[r2SCAN] Mo2N (I41/amd), W migration by the interstitial mechanism (remark: not checked against measurements; the host's order may not be its lowest; the perfect host can distort, which makes this less sure; a lower, rearranged form of the interstitial may be missing): energy of the true interstitial above the lowest form, where it takes a host atom's site = 0.30 eV
[a collision-limit estimate on PBE0-D3(BJ)] gas-phase reaction AgCl(CNMe) → AgCl + CNMe, CNMe: methyl isocyanide (remark: not checked against measurements): log10 of an upper bound on the high-pressure rate constant in s⁻¹ (200 °C) = -0.4, log10 of an upper bound on the high-pressure rate constant in s⁻¹ (300 °C) = 2.8, log10 of an upper bound on the high-pressure rate constant in s⁻¹ (400 °C) = 5.0
[r2SCAN] cubic W (Im-3m), Pt replacing W at the peak of the γ-surface path for a 1/2[11-1] displacement on (112) (remark: not checked against measurements): segregation energy (on the site nearest the fault plane, negative if bound) = -1.508 eV
[LAK on r2SCAN geometries] heavily O-doped GaN (P6₃mc) at a doping level of 6.1×10²⁰ cm⁻³ (1.39% of N replaced), without spin-orbit coupling, periodic arrangement of neutral dopant atoms, undoped bulk r2SCAN cell dimensions (remark: the same calculation in HSE06 missed its lab check): Fermi level above the valence band edge = 3.530 eV, rise of the absorption edge = 0.952 eV, optical effective mass of the electrons = 0.381 m_e, unscreened plasma energy = 1.49 eV
[HSE06] monoclinic HfO2 (P21/c), Te on O's site, on the O site with 4 Hf neighbours at a mean 2.20 Å, net spin 1 μB at charge +3 and 0 μB at charge +2, in a metastable form at charge +2 (remark: it has rearranged away from the named sites; one charge is never the lowest (negative U); such barriers missed their lab check, and real ones can be far lower): classical capture barrier from the configuration-coordinate curves (electron capture at charge +3) = 0.86 eV, Marcus capture barrier (electron capture at charge +3) = 0.87 eV
[PBEsol] Al-doped tetragonal (P42/nmc) ZrO2 with Al on 6.25% of cation sites and compensating vacancies on 1.56% of O sites, film constrained in plane to the (001) net of the polar phase, biaxially strained by 0%, own lowest-energy orientation, alloy modeled by one Zr30Al2O63 SQS (remark: not checked against measurements): mean optical permittivity = 5.38
[scalar-relativistic LDA] two-atom system of uncharged Ba and Pb in free space, head-on approach along the lowest potential curve found, at the stated c.m. energy (remark: not checked against measurements): distance of closest approach (at 300 eV) = 1.056 Å, distance of closest approach (at 1000 eV) = 0.792 Å, distance of closest approach (at 3000 eV) = 0.581 Å
[r2SCAN+rVV10] H-containing amorphous SiOCN (11 at.% H, simulated as Si40O40N18C10H14), reaction Si-O + NH3 → Si-NH2 + H-O of one molecule with one Si-O bond, for one 1.63 Å bond taken as typical, with O (2-fold coordinated by Si, bond angle 114°) displaced from the attacked Si (coordinated to 1 O, 2 N and 1 C) (remark: barely checked against measurements; the glass is a bond-switching model; probably about 0.2 eV too low, to judge by coupled cluster on molecules): transition-state energy (relative to the free gas and the empty glass) = 2.13 eV, activation barrier (from the molecule's lowest state beside the bond) = 2.88 eV
[ωB97M-V//ωB97X-D3(BJ)] gas-phase dissociation MgH(OiPr)⁺ → MgH + OiPr⁺ (rearranged) (remark: not checked against measurements): dissociation energy at 0 K = 0.98 eV
[LAK on r2SCAN geometries] amorphous InGaZnO4, O atom (bonded to 1 In and 2 Zn; 3.01 Å from the defect) at an O vacancy (charge 0; the missing O was bonded to 2 In, 1 Ga and 1 Zn; nearest metals Ga at 1.4 Å, In at 2.0 Å, Zn at 2.5 Å, In at 2.7 Å and Zn at 3.2 Å) (remark: such values missed their lab check; a learned potential made the glass; the sign means little, as η is near 1): quadrupole coupling C_Q of ¹⁷O = 4.10 MHz
[transition-state theory on optB88-vdW//r2SCAN+rVV10] dried a-SiO2 substrate with strained Si exposed at the surface and free OH at 1.4 groups/nm², MoCl5 adsorbed on a full inhibitor layer of (dimethylamino)trimethylsilane (bound by SiMe3(NMe2) → SiC3H9* + C2H6N*; 0.7 per nm²), surface cell area 1.45 nm², p = 10 Pa (remark: not checked against measurements; one patch of a glass that a learned potential made; the slab has a lower form; with estimated vibrations): log10 of the equilibrium fractional coverage by the intact molecule, ignoring reactions (400 °C) = -5.1
[rev-vdW-DF2] Ge(100)-(2×1) with coadsorbed OH and H (one pair per dimer, all OH along one edge of the dimer row), band of the Si-O stretch of O bonded to Ge and Si (mixed with the Ge-O stretch of O bonded to Ge and Si; one mode per cell) at the reacting site after the step O-H* + SiMe3(NMe2) → O-SiMe3* + HNMe2, lateral cell size 1.3 nm² (remark: not checked against measurements; the product may have lower forms): infrared intensity (per cell, field normal to the surface) = 180 km/mol
[rev-vdW-DF2//r2SCAN+rVV10] hydroxylated monoclinic ZrO2(-111), with 4.5 bridging OH per nm², reaction [C2H3O2]* + Hf(NMe2)4 → NMe2* + [C2H3O2]Hf(NMe2)3* (Hf(NMe2)4 = tetrakis(dimethylamido)hafnium) at a full inhibitor layer of acetic acid (bound by AcOH + OH* → C2H3O2* + H2O; 4.5 per nm²), less one molecule per cell,, 1.33 nm² cell (remark: not checked against measurements; an unconfirmed saddle): transition-state energy (relative to the separated reactants) = 0.47 eV, activation barrier (from the adsorbed state) = 1.25 eV
[binary-encounter-Bethe (BEB) theory on Hartree-Fock orbitals with an ωB97M-V threshold] gaseous Al(MeCp)Me, name: methyl(methylcyclopentadienyl)aluminium (remark: not checked against measurements): electron-impact ionization rate coefficient (Maxwellian electrons, kT = 2 eV) = 1.9e-15 m³/s, electron-impact ionization rate coefficient (Maxwellian electrons, kT = 3 eV) = 8.8e-15 m³/s, electron-impact ionization rate coefficient (Maxwellian electrons, kT = 5 eV) = 3.9e-14 m³/s, electron-impact ionization rate coefficient (Maxwellian electrons, kT = 10 eV) = 1.6e-13 m³/s
[r2SCAN+rVV10] r-TiO2 (rutile phase), C2/c film in (111) orientation, epitaxial strain η = +1%, ideal rutile axes labeled so that a ≤ b (remark: not checked against measurements; its symmetry isn't settled): lattice constant a = 4.616 Å, lattice constant b = 4.616 Å, lattice constant c = 2.950 Å, volume per formula unit = 31.42 Å³, largest deviation of a cell angle from 90° = 0.6 degrees
[PBEsol] polar orthorhombic ZrO2 (space group 29) with cation-site Ca at 3.12% and compensating O vacancies on 1.56% of the O sublattice, film orientation (111), biaxial strain -1%, alloy model: one Zr31CaO63 SQS, domain state: single, tensor axes: 1 = long axis, 3 = P direction from the fluorite reference (remark: not checked against measurements): piezoelectric constant e33 = -1.61 C/m², piezoelectric constant e31 = -1.05 C/m², piezoelectric constant e32 = -1.79 C/m², piezoelectric constant e15 = -0.16 C/m², piezoelectric constant e24 = 0.73 C/m²